We ran r²SCAN on Pt4CoAl5 (P4/mmm) and found that its bulk modulus K is 197 GPa.
When trigonal HfTi5C4 (P3m1, no. 156) (at 12 GPa) is calculated with OFR2, the electronic density of states near the Fermi level (within about 0.2 eV) is 0.325 states/eV per atom.
When monoclinic CCdTS (C2, no. 5) is calculated with rev-vdW-DF2, the mean distance d_avg of the 4 nearest atoms from the S site is 2.580 Å.
We ran GGA-PBEsol on rhombohedral Ba2AuO2F (R-3m, no. 166) and found that its minimum optical phonon frequency ω_min at the Γ point (imaginary modes negative) is 44.86 1/cm, its ⟨ε_∞⟩ is 3.765, its orientationally averaged refractive index in the long-wavelength limit is 1.940 and its double refraction (n_e − n_o) is -0.055.